Simulation summary

## Sc2TiN3 in I4/mmm, (001) surface
r2SCAN results
WF: 2.02 eV

## Li₆ZnV₃O₃H₆F₂₃ in P3, trigonal
HSE06 results
E_f: -2.50 eV/atom

## La₂MnCd₂P₄ in P6₃/mmc, hexagonal
r2SCAN results
net magnetic moment μ: 0.00 μB per atom

## Pt2Au2ZrO5 in Pm
r2SCAN results
net magnetic moment μ: 0.00 μB per atom

## MgCdSi in Pm
r2SCAN results
volume per atom: 20.8 Å^3/atom

## CaCuO₂ in Cmmm, orthorhombic
HSE06 results
E_f: -1.80 eV/atom

## LiSiBO4 in Pc
r2SCAN results
max. thickness-shear k²: 2.2 %
max. clamped-film piezoelectric constant e31,f: 0.36 C m⁻²
maximum piezoelectric energy-harvesting FOM (e31,f)²/(ε_0ε_r): 2.4 GPa

## Ni₂Cu₃Bi₃ in C2/m, monoclinic
r2SCAN+rVV10 results
net magnetic moment μ: 0.00 μB per atom

## Nb10V7Ge3 in C2/m
r2SCAN results
E_f: -0.22 eV/atom

## MgB4O7 in Pmn21
r2SCAN+rVV10 results
crystallographic density D_x: 3.06 g/cc
E_hull (compound itself excluded from the hull): 113 meV per atom
E_coh per atom: 6.53 eV/atom

## Th₂Fe₃Si₄ in Cmcm, orthorhombic
r2SCAN results
bulk modulus K: 116 GPa

## SrSiN₂ in I4̄2d, tetragonal
derived from VASP (r2SCAN) and from the RPA on formation and cohesion (on r2SCAN's orbitals) results
discrepancy in energy of formation between the random-phase approximation and the exchange-correlation functional: 0.07 eV/atom